Calculations on the InAlAs2 (11-20) surface (P3m1, trigonal) (12.4 Å thin film) with PBEsol yield an ionization potential (IP) of 5.10 eV.

With rVV10, we obtain for an atomically thin sheet of Re2SSe3 (P-1, triclinic) (3 layers thick) an ionization potential (IP) of 5.37 eV.

With LDA, we obtain for an atomically thin sheet of ScBi2SbSe6 (Cm, monoclinic) (2 layers thick) (remark: doubtful) an ionization potential (IP) of 5.92 eV.

With MS-PBEl, we obtain for the InAl2Sb3 (100) surface (C2, monoclinic) (20.0 Å thin film) an ionization potential (IP) of 4.77 eV.

Calculations on a sheet of Sn2Mo2S5Se3 (Cm) (2 layers) with r²SCAN+D3(BJ) (remark: doubtful) yield an ionization potential (IP) of 5.34 eV.

Calculations on the (010) surface of Tl2Se5 (C2/m) (12.3 Å film) with WC yield an ionization potential (IP) of 4.60 eV.

With PBEsol, we obtain for the Rb2NaRhF6 (110) surface (Fm-3m, cubic) (9.0 Å thin film) an ionization potential (IP) of 4.92 eV.

With r²SCAN+rVV10, we obtain for the YTaO4 (100) surface (Pmn2_1, orthorhombic) (5.3 Å thin film) an ionization potential (IP) of 6.25 eV.

Calculations on an atomically thin sheet of rhombohedral As2Te3 (2 layers thick) with r²SCAN+D3(BJ) yield an ionization potential (IP) of 4.87 eV.

With PBEsol, we obtain for the BaH4O2Br2 (001) surface (C2/c, monoclinic) (11.4 Å thin film) an ionization potential (IP) of 6.56 eV.

With r2SCAN, we obtain for the InGaAl2O6 (001) surface (C2/c, monoclinic) (10.4 Å thin film) an ionization potential (IP) of 7.18 eV.

Calculations on an atomically thin sheet of Sn3Se2S4 (P-1, triclinic) (1-layer) with SCAN yield an ionization potential (IP) of 6.79 eV.

Calculations on the LaCoPdP2 (110) surface (P4/nmm, tetragonal) (4.1 Å thin film) with HSE12 yield an ionization potential (IP) of 3.53 eV.

With r²SCAN+SOC, we obtain for the CaYAgS3 (001) surface (P2_1/m, monoclinic) (8.8 Å thin film) an ionization potential (IP) of 5.32 eV.

Calculations on the (100) surface of GeO2 (Pnma) (9.7 Å film) with TASK yield an ionization potential (IP) of 7.21 eV.

Calculations on the (001) surface of Ba2HfS2Se2 (I4/mmm) (16.2 Å film) with r²SCAN+rVV10 yield an ionization potential (IP) of 4.89 eV.

Calculations on the Ba5P4 (001) surface (Cmce, orthorhombic) (16.7 Å thin film) with LDA yield an ionization potential (IP) of 2.38 eV.

Calculations on the Zn5S2Te3 (100) surface (I-4m2, tetragonal) (4.1 Å thin film) with HSE12s yield an ionization potential (IP) of 5.68 eV.

Calculations on the Rb4KI5 (100) surface (I4/mmm, tetragonal) (10.2 Å thin film) with HSE06 yield an ionization potential (IP) of 5.96 eV.

With PBEsol, we obtain for the Tl2PtCl6 (111) surface (Fm-3m, cubic) (11.2 Å thin film) an ionization potential (IP) of 6.64 eV.

Calculations on the (010) surface of BaGaTaO5 (C2/c) (9.4 Å film) with r²SCAN+D3(BJ) yield an ionization potential (IP) of 5.28 eV.

Calculations on a (010) slab of KCNS (around 13 Å in thickness) with PBEsol yield an ionization potential (IP) of 5.96 eV.

With HSE12s, we obtain for the RbAuTe (11-20) surface (P6_3/mmc, hexagonal) (9.4 Å thin film) an ionization potential (IP) of 4.77 eV.

Calculations on the HfGeO4 (010) surface (Cmmm, orthorhombic) (13.3 Å thin film) with r2SCAN yield an ionization potential (IP) of 7.68 eV.

Calculations on the In2AlAs3 (010) surface (Imm2, orthorhombic) (18.9 Å thin film) with PBEsol yield an ionization potential (IP) of 4.97 eV.

Calculations on the (100) surface of K2MgGeS4 (I-42m) (3.8 Å film) with r2SCAN yield an ionization potential (IP) of 6.11 eV.

Calculations on the SrAsH (110) surface (P2_1/m, monoclinic) (15.8 Å thin film) with PBEsol yield an ionization potential (IP) of 3.58 eV.

Calculations on the (100) surface of LaAgO (P4/nmm) (8.0 Å film) with r2SCAN yield an ionization potential (IP) of 2.66 eV.

With N12, we obtain for the TlGeSbBr6 (11-20) surface (P312, trigonal) (14.3 Å thin film) an ionization potential (IP) of 6.01 eV.

With HSE12s, we obtain for an atomically thin sheet of RhGaSe3 an ionization potential (IP) of 6.11 eV.

With HSEsol, we obtain for the Sr3Cd2P4 (010) surface (C2/m, monoclinic) (4.3 Å thin film) an ionization potential (IP) of 3.32 eV.

With HSE06, we obtain for the BaTiO3 (001) surface (P2_1/m, monoclinic) (18.9 Å thin film) an ionization potential (IP) of 6.16 eV.